Computed values

Task: estimate the DFT-PBEsol result for a neutral Zr-on-Cu antisite defect (Zr_Cu) in hexagonal Zr5CuSb3 [P63/mcm, no. 193] (36-atom cell, μ_i = μ_i(pure element)).
Answer: formation energy E_f 2.48 eV

Task: estimate the DFT (LDA) result for a neutral Mo interstitial (Mo_i) in monoclinic Ta2Mo4C3 [C2/m, no. 12] (27-atom cell, μ_i = μ_i(pure element)) (remark: doubtful: it includes the strain energy of another functional's geometry).
Answer: formation energy E_f 6.53 eV

Q: What does OFR2 give for substitutional Ca on the Sr site (Ca_Sr) in monoclinic SrMg11Pt [C2/m, no. 12] (1 out of 4)?
A: The density of states N(E) averaged over approximately E_F ± 0.4 eV is 0.489 states/eV per atom.

Q: What does DFT-HSE06 give for the (110) surface of BaPdSn [P213] (10.0 Å film)?
A: The E_vac − E_F is 2.63 eV.

Q: What does DFT (LDA) give for NiAs-type NbS(10-10) surface (14.1 Å thick) (remark: doubtful: it includes the strain energy of another functional's geometry)?
A: The surface energy is 1.22 J/m^2.

Q: What does DFT-r2SCAN give for a neutral B interstitial in Sc4CN [C2/m] (36-atom cell)?
A: The max. displacement of host atoms is 0.073 Å.

Task: estimate the DFT-HSE06 result for a neutral Ta-on-Pd antisite in Ta2PdSe6 [C2/m] (45-atom cell, from the pure elements) (remark: doubtful: it includes the strain energy of another functional's geometry).
Answer: formation energy E_f 1.18 eV

Q: What does DFT (LDA) give for a slab cut parallel to the (010) plane of FeCoSi (t ≈ 7 Å, outermost Co atoms replaced with Hf)?
A: The density of states N(E) averaged over approximately E_F ± 0.2 eV is 0.898 states/eV per atom, the spin polarisation near the Fermi level is -23.03 % and the maximum local spin moment is 1.747 μ_B.

Task: estimate the DFT-r2SCAN result for tetragonal KLiZnTe2(100) surface [I-4m2, no. 119] (8.7 Å thick).
Answer: mean distance to the closest neighbouring atom 2.786 Å, geometric slab thickness excluding atomic radii 9.985 Å and shortest interatomic distance 2.566 Å

Task: estimate the r2SCAN+rVV10 result for a neutral Co interstitial in Rb2CoSe2 [Ibam] (30-atom cell) (remark: not the ground state).
Answer: total spin moment m_s of the cell 19 μ_B and maximum local spin moment 2.443 μ_B

Task: estimate the DFT-r2SCAN result for monoclinic Pd2Au3Sn2(100) surface [C2/m, no. 12] (9.2 Å thick) (remark: doubtful).
Answer: density of states N(E) averaged over approximately E_F ± 0.2 eV 0.266 states/eV per atom

Task: estimate the DFT-PBEsol result for tetragonal CaAgAsO4 [I-4, no. 82].
Answer: bulk elastic modulus 50 GPa

Task: estimate the DFT-PBEsol result for tetragonal Hf4C3N [P4/mmm, no. 123].
Answer: minimum optical phonon frequency ω_min at the Γ point (imaginary modes negative) 111.9 cm⁻¹

Q: What does DFT-r2SCAN give for a neutral Pt-site vacancy (V_Pt) in tetragonal TiPtAu [I4mm, no. 107] (27-atom cell, μ_i = μ_i(pure element))?
A: The formation energy E_f is 1.91 eV.

Task: estimate the DFT-r2SCAN result for tetragonal Ga2SiSe [I-42d, no. 122].
Answer: heat of formation -0.31 eV atom⁻¹

Task: estimate the DFT-PBEsol result for cubic MgAgSn(110) surface [F-43m, no. 216] (13.7 Å thick).
Answer: surface energy 0.88 J/m^2